{"compound": "clean Ru(0001)", "system": "reaction MoCl5 → MoCl4* + Cl* at a full inhibitor layer of 3-hexyne (bound by hexyne → C6H9* + ½ H2; 3.2 per nm²), 1.57 nm² periodic slab, gas held at 10 Pa", "method": "transition-state theory on optB88-vdW//r2SCAN+rVV10", "remark": "not checked against measurements; a product has no bond to the surface, and might desorb; an unconfirmed saddle; each molecule is taken to wait as the bound ion; with estimated vibrations", "log10 of the reverse rate constant in s⁻¹ at 400 °C": 6.7}
{"compound": "wurtzite CoO(0001) with 5.7 bridging OH per nm² (a model of native cobalt oxide)", "system": "reaction MoCl5 → MoCl4* + Cl*, 1.40 nm² periodic slab, gas held at 10 Pa", "method": "transition-state theory on rev-vdW-DF2//r2SCAN+rVV10", "remark": "this method missed its lab check on sticking probabilities; a higher saddle may lie on the way; a lower path may exist; its electronic state is in doubt; other bonds change too; this method nearly closes the oxide's gap", "log10 of the reverse rate constant in s⁻¹ at 250 °C": 10.6}
{"compound": "clean Mo(110)", "system": "reaction MoCp2H2 → C10H11Mo* + H* (by C-H scission; MoCp2H2 = bis(cyclopentadienyl)dihydridomolybdenum) at a full inhibitor layer of acetylacetone (enol) (bound by Hacac → C5H7O2* + ½ H2; 3.3 per nm²), 1.54 nm² periodic slab, gas held at 10 Pa", "method": "transition-state theory on r2SCAN+rVV10", "remark": "not checked against measurements; a higher saddle may lie on the way; a product has no bond to the surface, and might desorb; with estimated vibrations", "log10 of the reverse rate constant in s⁻¹ at 250 °C": -5.1}
{"compound": "clean W(110)", "system": "reaction [C2H3O2]* + MoF6 → F* + [C2H3O2]MoF5* at a full inhibitor layer of acetic acid (bound by AcOH → C2H3O2* + ½ H2; 7.4 per nm²), 1.48 nm² periodic slab, gas held at 10 Pa", "method": "transition-state theory on rev-vdW-DF2//r2SCAN+rVV10", "remark": "not checked against measurements; each molecule is taken to wait as the bound ion; with estimated vibrations", "log10 of the reverse rate constant in s⁻¹ at 400 °C": -5.7, "log10 of the fraction of impinging molecules that react at 400 °C": -20.2}